First-principles data

Cs3GdSb2O6 (P-3m1) by r2SCAN → unsigned quadrupole coupling constant (QCC) of Sb 380 MHz, max. NQR freq. (Sb) 114 MHz, oxygen electric field gradient (V_zz) 8.28 ×10²¹ V/m², (V_xx − V_yy)/V_zz at the O site 0.01, unsigned quadrupole coupling constant (QCC) of O 5.13 MHz, max. NQR freq. (O) 1.54 MHz
Cu2Sb2Se5 (C2/m) by r2SCAN+rVV10 → unsigned quadrupole coupling constant (QCC) of Sb 211 MHz, max. NQR freq. (Sb) 63.2 MHz
Ti3TaIn2 (P4/mmm) by r2SCAN → unsigned quadrupole coupling constant (QCC) of In 130 MHz, max. NQR freq. (In) 21.7 MHz
BaSrMgAsP (Cmc21) by r2SCAN+rVV10 → unsigned quadrupole coupling constant (QCC) of Sr 44.8 MHz, max. NQR freq. (Sr) 7.36 MHz, magnesium electric field gradient (V_zz) -1.02 ×10²¹ V/m², (V_xx − V_yy)/V_zz at the Mg site 0.76, unsigned quadrupole coupling constant (QCC) of Mg 4.91 MHz, max. NQR freq. (Mg) 1.35 MHz
ordered SrMg0.5Zn1.5Pt2 (P-4m2) by r2SCAN → unsigned quadrupole coupling constant (QCC) of Mg 2.18 MHz, max. NQR freq. (Mg) 0.654 MHz
Ag3ZnIn2 (C2/c) by r2SCAN → unsigned quadrupole coupling constant (QCC) of In 128 MHz, max. NQR freq. (In) 20.7 MHz
LiEuPSe4 (Ama2) by r2SCAN+rVV10 → unsigned quadrupole coupling constant (QCC) of Eu 237 MHz, max. NQR freq. (Eu) 70.9 MHz, phosphorus electric field gradient (V_zz) 0.78 ×10²¹ V/m², (V_xx − V_yy)/V_zz at the P site 0.43
Hf2N (Pnnm) by r2SCAN → unsigned quadrupole coupling constant (QCC) of N 0.171 MHz, max. NQR freq. (N) 0.136 MHz
LaCuO3 (Pnma) by r2SCAN → unsigned quadrupole coupling constant (QCC) of Cu 1.41 MHz, max. NQR freq. (Cu) 0.756 MHz
C8H4Br2O2 (C2/c) by r2SCAN+rVV10 → unsigned quadrupole coupling constant (QCC) of Br 580 MHz, max. NQR freq. (Br) 290 MHz
NaSbSeS (R3m) by r2SCAN → unsigned quadrupole coupling constant (QCC) of Sb 12.9 MHz, max. NQR freq. (Sb) 3.88 MHz, selenium electric field gradient (V_zz) 1.46 ×10²¹ V/m², (V_xx − V_yy)/V_zz at the Se site 0.00, sulfur electric field gradient (V_zz) -0.87 ×10²¹ V/m², (V_xx − V_yy)/V_zz at the S site 0.00
NaCoNbS3 (P21/m) by r2SCAN → unsigned quadrupole coupling constant (QCC) of Co 43.4 MHz, max. NQR freq. (Co) 8.99 MHz, niobium electric field gradient (V_zz) -5.23 ×10²¹ V/m², (V_xx − V_yy)/V_zz at the Nb site 0.49, unsigned quadrupole coupling constant (QCC) of Nb 40.5 MHz, max. NQR freq. (Nb) 6.62 MHz
CaMg2Au4 (I4/mmm) by r2SCAN → unsigned quadrupole coupling constant (QCC) of Mg 1.39 MHz, max. NQR freq. (Mg) 0.417 MHz
Cs2Li4BiSb (Pmm2) by r2SCAN+rVV10 → unsigned quadrupole coupling constant (QCC) of Sb 80.4 MHz, max. NQR freq. (Sb) 23.7 MHz
CrGeOS (R3m) by r2SCAN+rVV10 → unsigned quadrupole coupling constant (QCC) of Ge 15.3 MHz, max. NQR freq. (Ge) 2.50 MHz, oxygen electric field gradient (V_zz) 4.59 ×10²¹ V/m², (V_xx − V_yy)/V_zz at the O site 0.15, unsigned quadrupole coupling constant (QCC) of O 2.84 MHz, max. NQR freq. (O) 0.849 MHz
Sc3CuIn3Si2 (P-62m) by r2SCAN → unsigned quadrupole coupling constant (QCC) of Cu 8.88 MHz, max. NQR freq. (Cu) 4.44 MHz, indium electric field gradient (V_zz) -5.02 ×10²¹ V/m², (V_xx − V_yy)/V_zz at the In site 0.26, unsigned quadrupole coupling constant (QCC) of In 93.7 MHz, max. NQR freq. (In) 15.5 MHz